Computed values

Ag$_3$Pd$_5$ (space group Fmmm) by HSE06 hybrid DFT (remark: doubtful: it includes the strain energy of another functional's geometry) => E$_{form}$ -0.09 eV per atom
Cu$_5$PdY$_6$ (space group Cmmm), (010) surface, 7.3 Å thick layer by BEEF-vdW => calculated band-gap energy 0.00 eV
Pd$_4$GeSi$_3$ (space group Pm), Zn incorporated on the Si sublattice (site 3 of 3), 1 of 12 replaced by DFT (PBEsol) => energy of substitution -0.08 eV
AlCu$_4$Y$_5$ (space group P4/mmm) by MACE-MPA-0 (machine-learned potential) => E$_{form}$ -0.28 eV per atom
Ti5NbAl2C4 (space group P-3m1) by HSE06 hybrid DFT => D(E) averaged from about 0.4 eV below to about 0.4 eV above E$_F$ 0.257 states/eV per atom
Al$_2$In$_5$PAs$_6$ (space group Imm2), Hf incorporated on the In sublattice (site 2 of 5), 1 of 10 replaced by HSE06 hybrid DFT => calculated gap between the highest occupied and lowest unoccupied levels 0.000 eV
MgW4Ir5 (space group P4/mmm), (110) surface, 3.9 Å film by HSE06 hybrid DFT (remark: doubtful: it includes the strain energy of another functional's geometry) => surface energy per unit area 3.27 J m-2
W$_2$SeTe$_3$ (space group P$\bar{3}$m1), As incorporated on the Se sublattice, 1 of 8 replaced by DFT-LDA (remark: doubtful) => total magnetization of the cell 0.002 μ_B, maximum local spin moment 0.000 μ_B
ThSe (space group Pm-3m), (110) surface, 5.1 Å film by DFT (PBEsol) (remark: doubtful) => D(E) averaged from about 0.2 eV below to about 0.2 eV above E$_F$ 1.427 states/eV per atom
ZnRh$_3$La$_2$Ge$_4$ (space group P$\bar{4}$m2), neutral Zn-on-Rh antisite (4-fold site), calculated in a cell of 30 atoms by BEEF-vdW => D(E) averaged from about 0.4 eV below to about 0.4 eV above E$_F$ 0.548 states/eV per atom
Al$_5$CuRu$_4$ (space group P4/m), (101) surface, 11.0 Å thick layer by HSE06 hybrid DFT => calculated band-gap energy 0.00 eV
Ni$_5$Mn (space group Cmmm), (010) surface, 15.7 Å thick layer by r2SCAN meta-GGA => D(E) averaged from about 0.2 eV below to about 0.2 eV above E$_F$ 0.757 states/eV per atom, spin polarisation near the Fermi level -65.43 %, maximum local spin moment 3.606 μ_B